r2SCAN meta-GGA predicts that a neutral selenium vacancy (V_Se) in Co₃Se₄O₁₀Cl₂ (C2/m) (38-atom supercell, elemental reference states) (remark: doubtful) has a formation energy of 3.61 eV. r2SCAN meta-GGA predicts that AcZnPO (P4/nmm) has an a-axis length of 4.116 Å and a c of 9.183 Å. HSE12s predicts that an ultrathin sheet of AlOCl (Pca2₁) (1 layer thick) (remark: doubtful) has a hole effective mass mh* harmonically averaged over directions of 1.454 m_0. optB88-vdW predicts that YZrCu₂Ga₂(112̄0) (P6̄m2) (4.2 Å thick) (remark: doubtful: it includes the strain energy of another functional's geometry) has a surface formation energy of 1.73 J/m². DFT (PBEsol) gives Ta₃W₄Mo₂ (P3̄m1) a C33 of 423.5 GPa, a C44 of 125.4 GPa, a Poisson's ratio (Voigt–Reuss–Hill average) of 0.319, an aggregate compressional wave velocity VP of 5.028 km/s, a speed of sound (shear waves, polycrystal) of 2.594 km/s and a Debye temperature from elastic wave velocities of 342.2 K. HSE06+D3 gives an ultrathin sheet of Hf₂SnSe₆ (C2/m) (2-layer slab) an IP of 6.34 eV. mBEEF gives a palladium substitutional on rhodium (Pd_Rh) in NbRhNi₂ (Pmmn) (1 in every 8 substituted) a density of states within about 0.4 eV of the Fermi energy of 0.644 states/eV per atom. HISS gives the (311) surface of ceria (CeO2) (Fm-3m) (9.8 Å film) (remark: doubtful: it includes the strain energy of another functional's geometry) a surface formation energy of 1.68 J/m². When CeO2 (Fm-3m) is measured, the mean surface energy is 1.16 J/m² (surface enthalpy, anhydrous surface, averaged over facets, calorimetry on nanoparticles). HSEsol gives the (110) surface of WMoGe4 (P4/mmm) (11.7 Å film) a calculated bandgap energy of 0.00 eV. DFT (PBEsol) gives an arsenic substitutional on nitrogen (As_N) (next to 1 Mo and 5 Ta) in Ta₃MoN₄ (P2/m) (1 in every 16 substituted) a density of states within about 0.4 eV of the Fermi energy of 0.355 states/eV per atom. HSE06 hybrid DFT predicts that CsHS(101) (I4/m) (6.0 Å thick) has an IP of 5.15 eV. DFT (PBEsol) predicts that Hf₄Cu₁₁Ni (Cm) has a density of states within about 0.4 eV of the Fermi energy of 0.479 states/eV per atom and an excess enthalpy over a mechanical mixture of Pmmn HfNi₃ and Pmmn HfCu₃ of -0.428 meV/atom. r2SCAN meta-GGA predicts that Sr substituting for Y in YWN3 (P21/m) (1 in 8) (remark: doubtful: the cells may differ in a second way, such as a distortion that only some of them made, so their differences needn't come from the stated change) has an average of the 6 shortest interatomic distances from the doping site of 2.612 Å and an atomic volume change ΔΩ/Ω0 of 1.516 %. PBEsol+SOC predicts that a lithium substitutional on aluminum (Li_Al) in orthorhombic perovskite ScAlO₃ (1 in every 8 substituted) (remark: doubtful: the moment doesn't fit the electron count, so bands are partly filled on this k-mesh) has a total spin moment ms of the cell of 1.319 Bohr magnetons, a highest spin magnetic moment among all atomic sites of 0.163 Bohr magnetons and a largest absolute orbital contribution to an atom's magnetic moment of 0.003 Bohr magnetons. r2SCAN meta-GGA predicts that a bismuth substitutional on germanium (Bi_Ge) (next to 2 Ge and 2 Si) in Sn₂SiGe₃ (Pmm2) (1 in every 12 substituted) has an a-axis length of 4.244 Å, a lattice parameter b of 12.81 Å, a c of 5.988 Å, an average of the 4 shortest interatomic distances from the doping site of 2.753 Å and an atomic volume change ΔΩ/Ω0 of 3.905 %. DFT (PBEsol) gives the (110) surface of PdNiZnIn (F-43m) (4.3 Å film) a density of states within about 0.2 eV of the Fermi energy of 0.531 states/eV per atom. BEEF-vdW predicts that Nb₂VWC₃(112̄0) (R3m) (7.7 Å thick) has a calculated bandgap energy of 0.00 eV. HSE06 hybrid DFT gives Ti₂Si (P6̄2m) a calculated bandgap energy of 0.00 eV. r2SCAN meta-GGA gives a neutral sulfur vacancy (V_S) in RbLaS₂ (R3̄m) (28-site supercell) an average outward movement of the atoms coordinating the defect site of 0.116 Å and a largest atomic shift in the host crystal of 0.116 Å. r2SCAN meta-GGA predicts that BaReF₆(112̄0) (R3̄m) (7.5 Å thick) has a highest spin magnetic moment among all atomic sites of 1.728 Bohr magnetons. HSE06 hybrid DFT gives a neutral N interstitial in Mg2Ni3Si (R-3m) (24-atom cell) a density of states within about 0.4 eV of the Fermi energy of 0.294 states/eV per atom. DFT (PBEsol) predicts that Al5GaSi6P6 (Cm) (remark: doubtful) has an average electron effective mass of 0.32 m_0. r2SCAN meta-GGA predicts that a gold substitutional on silver (Au_Ag) in SrAgO₂ (P4/mmm) (1 in every 8 substituted) has an a-axis length of 4.205 Å, a c of 3.363 Å, an average of the 4 shortest interatomic distances from the doping site of 2.029 Å and an atomic volume change ΔΩ/Ω0 of 0.349 %. HSE12s gives a silver substitutional on copper (Ag_Cu) in YCu₂O₄ (C2/c) (1 in every 8 substituted) (remark: doubtful: the cell isn't fully relaxed) a total spin moment ms of the cell of 4 Bohr magnetons and a highest spin magnetic moment among all atomic sites of 0.787 Bohr magnetons. HSEsol gives a neutral Ag vacancy in Pd6Au2Ag (C2/m) (36-atom cell) a density of states within about 0.4 eV of the Fermi energy of 0.746 states/eV per atom. r2SCAN meta-GGA predicts that a platinum substitutional on palladium (Pt_Pd) in Ca₄PdAg (P4/mcc) (1 in every 4 substituted) has an a-axis length of 7.264 Å, a c of 6.661 Å, an average of the 10 shortest interatomic distances from the doping site of 3.107 Å and an atomic volume change ΔΩ/Ω0 of -0.389 %. r²SCAN+SOC predicts that TaNb₆Mo₂(001) (C2/m) (9.2 Å thick) has a work function of 3.67 eV. optB88-vdW gives a (001) film of MgAs2 (about 8 Å thick, with P for the outermost As) a calculated bandgap energy of 1.00 eV. DFT (PBEsol) predicts that an ultrathin sheet of In₇GaSe₅S₃ (remark: doubtful) has an E_vac − E_CBM of 4.33 eV. r²SCAN+SOC predicts that a neutral nitrogen vacancy (V_N) (site 3 of 4) in HfTi₅N₆ (P4/mmm) (48-atom supercell, elemental reference states) (remark: doubtful: it includes the strain energy of another functional's geometry) has a formation energy of 3.09 eV. PET-MAD-S 1.6 (machine-learned potential) gives SrCaTi₂F₁₂ (R3̄m) a heat of formation of -3.91 eV atom⁻¹. r2SCAN meta-GGA predicts that a neutral F vacancy (next to 1 Al) in Na2MgAlF7 (Imma) (44-atom cell) has a total spin moment ms of the cell of 1 Bohr magnetons and a highest spin magnetic moment among all atomic sites of 0.046 Bohr magnetons.